Simulation summary

We ran r2SCAN+rVV10 on the reaction O-H* + WF6 → O-WF5* + HF (first ligand exchange) on TiN(111) where the next N layer is entirely O, one in three of which bears H (0.93 nm² cell) and found that its new W-O bond length in the product is 2.03 Å.